Calculations on a (11-20)-oriented surface of NbTaC2 in P-6m2 (film thickness 5.5 Å) with r2SCAN (remark: doubtful) yield an electronic DOS in a window of about ±0.2 eV centered on the Fermi energy of 0.231 states/eV per atom. With RPBE, we obtain for a (101)-oriented surface of Pb2Rh in I4/mcm (film thickness 6.6 Å) an electronic DOS in a window of about ±0.2 eV centered on the Fermi energy of 0.556 states/eV per atom. Calculations on a (100)-oriented surface of Rh5Ir in C2/m (film thickness 6.6 Å) with PBEsol yield an electronic DOS in a window of about ±0.2 eV centered on the Fermi energy of 1.724 states/eV per atom. Calculations on a slab model of the (110) surface of SnHgTi2 (~7 Å slab cut parallel to the {101} planes of the tetragonal parent structure) with PBEsol yield an electronic DOS in a window of about ±0.2 eV centered on the Fermi energy of 1.330 states/eV per atom. Calculations on a (010)-oriented surface of NbTiZrN3 in Imm2 (film thickness 8.8 Å) with PBE yield an electronic DOS in a window of about ±0.2 eV centered on the Fermi energy of 0.394 states/eV per atom. With r2SCAN, we obtain for a (010)-oriented surface of Al3Cu2Ir in Cmmm (film thickness 6.3 Å) an electronic DOS in a window of about ±0.2 eV centered on the Fermi energy of 0.323 states/eV per atom. Calculations on a nanosheet of WNbS4 in Pmmn (number of layers: 1) with PBE yield an electronic DOS in a window of about ±0.2 eV centered on the Fermi energy of 0.451 states/eV per atom. With PBEsol, we obtain for a (111)-oriented surface of L12 scandium trialuminide (film thickness 7.1 Å) an electronic DOS in a window of about ±0.2 eV centered on the Fermi energy of 0.569 states/eV per atom. With LDA, we obtain for the (110) surface of L10 NiFe in P4/mmm (3.5 Å film) an electronic DOS in a window of about ±0.2 eV centered on the Fermi energy of 1.042 states/eV per atom, a spin polarization near E_F of -59.09 % and a highest spin magnetic moment among all atomic sites of 2.756 μB. Calculations on the (11-20) surface of MoRh in P-6m2 (5.5 Å film) with PBEsol yield an electronic DOS in a window of about ±0.2 eV centered on the Fermi energy of 1.157 states/eV per atom. With PBE, we obtain for the (10-10) surface of NiMoP2 in P63/mmc (14.5 Å film) an electronic DOS in a window of about ±0.2 eV centered on the Fermi energy of 0.452 states/eV per atom. Calculations on a (001)-oriented surface of CoLiAs in P4/nmm (film thickness 12.1 Å) with PBE yield an electronic DOS in a window of about ±0.2 eV centered on the Fermi energy of 0.735 states/eV per atom. Calculations on a (11-20)-oriented surface of Sn5Ba in P6/mmm (film thickness 8.0 Å) with LDA (remark: doubtful) yield an electronic DOS in a window of about ±0.2 eV centered on the Fermi energy of 0.709 states/eV per atom. Calculations on a (10-10)-oriented surface of SnIn in P63/mmc (film thickness 15.9 Å) with PBEsol yield an electronic DOS in a window of about ±0.2 eV centered on the Fermi energy of 0.575 states/eV per atom. Calculations on a (11-20)-oriented surface of θ-tantalum nitride in P-6m2 (film thickness 4.4 Å) with PBE yield an electronic DOS in a window of about ±0.2 eV centered on the Fermi energy of 1.057 states/eV per atom. With MS2, we obtain for a nanosheet of 2H-tantalum disulfide (3L) an electronic DOS in a window of about ±0.2 eV centered on the Fermi energy of 0.736 states/eV per atom. With PBE, we obtain for a (110)-oriented surface of NiNbSi in F-43m (film thickness 6.0 Å) an electronic DOS in a window of about ±0.2 eV centered on the Fermi energy of 0.590 states/eV per atom. With PBE, we obtain for a (10-10)-oriented surface of CoRe3 in P63/mmc (film thickness 13.8 Å) an electronic DOS in a window of about ±0.2 eV centered on the Fermi energy of 0.926 states/eV per atom. Calculations on a (001)-oriented surface of anatase iridium oxide in I41/amd (film thickness 9.6 Å) with PBEsol yield an electronic DOS in a window of about ±0.2 eV centered on the Fermi energy of 0.768 states/eV per atom. With vdW-DF-cx, we obtain for a (11-20)-oriented surface of Ti2SeS in P-6m2 (film thickness 6.6 Å) an electronic DOS in a window of about ±0.2 eV centered on the Fermi energy of 0.718 states/eV per atom. With BLYP, we obtain for a (110)-oriented surface of L10 CuNi (film thickness 7.1 Å) (remark: doubtful) an electronic DOS in a window of about ±0.2 eV centered on the Fermi energy of 1.424 states/eV per atom. With LDA, we obtain for a (0001)-oriented surface of hcp silver (film thickness 7.1 Å) an electronic DOS in a window of about ±0.2 eV centered on the Fermi energy of 0.294 states/eV per atom. Calculations on the (10-10) surface of Ti2CN in R-3m (4.3 Å film) with r2SCAN yield an electronic DOS in a window of about ±0.2 eV centered on the Fermi energy of 0.731 states/eV per atom. With PBE, we obtain for a (101)-oriented surface of manganese distannide in I4/mcm (film thickness 8.2 Å) an electronic DOS in a window of about ±0.2 eV centered on the Fermi energy of 0.641 states/eV per atom, a spin polarization near E_F of -22.37 % and a highest spin magnetic moment among all atomic sites of 3.307 μB. Calculations on a (001)-oriented surface of eta carbide (Fe2C) (film thickness 7.0 Å) with PBEsol yield an electronic DOS in a window of about ±0.2 eV centered on the Fermi energy of 0.877 states/eV per atom, a spin polarization near E_F of -57.06 % and a highest spin magnetic moment among all atomic sites of 2.097 μB. Calculations on a slab model of the (11-20) surface of TiWC2 (~8 Å thick ({110} of the parent cubic lattice), outermost Ti replaced by Hf) with PBE yield an electronic DOS in a window of about ±0.2 eV centered on the Fermi energy of 0.478 states/eV per atom. Calculations on a slab model of the (11-20) surface of tantalum carbide (around 11 Å in thickness) with r2SCAN+SOC yield an electronic DOS in a window of about ±0.2 eV centered on the Fermi energy of 0.523 states/eV per atom. Calculations on the (100) surface of B3N2As in C2/m (10.8 Å film) with LDA yield an electronic DOS in a window of about ±0.2 eV centered on the Fermi energy of 0.112 states/eV per atom. Calculations on a (101)-oriented surface of dinickel boride in I4/mcm (film thickness 4.9 Å) with PBE (remark: doubtful) yield an electronic DOS in a window of about ±0.2 eV centered on the Fermi energy of 0.553 states/eV per atom. With PBE, we obtain for a slab model of the (100) surface of SnAlY2Ge2 (roughly 10 angstroms thick, using the ordered phase's crystallographic axes, outermost yttrium atoms replaced by lutetium) (remark: doubtful) an electronic DOS in a window of about ±0.2 eV centered on the Fermi energy of 0.573 states/eV per atom. With PBEsol, we obtain for a (11-20)-oriented surface of WZrN2 in P-6m2 (film thickness 7.3 Å) an electronic DOS in a window of about ±0.2 eV centered on the Fermi energy of 0.317 states/eV per atom. Calculations on a (001)-oriented surface of Ag3Au in Pmmn (film thickness 14.9 Å) with PBEsol (remark: doubtful: the k-mesh, or the interpolation on it, may be too coarse) yield an electronic DOS in a window of about ±0.2 eV centered on the Fermi energy of 0.276 states/eV per atom.